At the rMS-RPBEl level, As incorporated on the S sublattice (As_S) in tetragonal Hg3STe2 [I-4m2] (site fraction 1/5) (remark: doubtful) shows a total spin magnetic moment of the cell of 0.499 μB and a largest single-site spin moment (m_max) of 0.074 μB.
At the DD-r2SCANH level, Ni incorporated on the Si sublattice (Ni_Si) in X1-LSO (site fraction 1/4) shows a calculated energy gap between occupied and unoccupied states of 2.609 eV, a total spin magnetic moment of the cell of 2 μB and a largest single-site spin moment (m_max) of 1.530 μB.
According to PBEsol, tetragonal LaYAgZn intermetallic [P4mm] has an elastic modulus C13 of 54.57 GPa, an elastic modulus C33 of 77.96 GPa, an elastic modulus C44 of 32.82 GPa, a Poisson's ratio νH in the Hill approximation of 0.329, a polycrystalline longitudinal sound velocity of 3.689 km s⁻¹ and a speed of sound (shear waves, polycrystal) of 1.861 km s⁻¹.
According to PBEsol, a neutral Y vacancy (V_Y) in trigonal yttrium nickel gallium silicide (Y3NiGa3Si2) [P31m] (27-site supercell, all Δμ = 0 relative to the elemental phases) has a formation energy of 3.31 eV.
At the PET-OMAD-S (machine-learned potential) level, Zr2RuRh [Amm2] shows a bulk modulus K of 170 GPa.
At the v2-sregTM level, neutral Te on the Se site (Te_Se) (site 2 of 2) in trigonal Hf3Se2Te4 [P3m1] (cell size N_atoms = 36) (remark: doubtful) shows a DOS within ~0.4 eV of EF of 0.189 states/eV per atom.
At the r2SCAN level, tetragonal lanthanum cobalt iridium germanide (LaCoIrGe2) [I-4m2] shows a calculated bandgap of 0.00 eV.
At the r2SCAN level, orthorhombic Hf3Ru4Al intermetallic [Pmmm] shows a formation enthalpy of -0.84 eV/atom.
At the MGGAC level, the (110) surface of HgSnBi2 [Fm-3m] (13.5 Å film) (remark: doubtful) shows a DOS within ~0.2 eV of EF of 0.428 states/eV per atom.
At the BEEF-vdW level, tetragonal VPd14Ga intermetallic [P4/mmm] shows a DOS within ~0.4 eV of EF of 1.139 states/eV per atom.
According to HSE06, a (11-20) slab of trigonal sodium lithium copper fluoride (NaLiCuF6) [P312] (t_film = 5.0 Å) (remark: doubtful: it includes the strain energy of another functional's geometry) has a surface energy γ of -0.02 J m⁻².
According to PBEsol, rhombohedral iron germanide (Fe3Ge2) [R-3m] has a lowest Γ-point phonon frequency excluding acoustic modes (imaginary reported as negative) of 117.0 cm-1.